Calculations on a Ni(Ti) center in anatase titanium dioxide (charge -1, spin 1/2, about D2d symmetry, nucleus: Ti with 6 O at 1.85 to 1.99 Å, 3.75 Å from the atom with the most spin, mean of 4 alike) with r2SCAN on HSE06 geometries (remark: hardly checked against measurements for such a metal; in a test radical the isotropic part was over 25% off the all-electron value) yield a ⁴⁷Ti isotropic hyperfine coupling constant of -1.17 MHz and a dipolar hyperfine constant T for ⁴⁷Ti (A∥ = a_iso + 2T) of -0.35 MHz.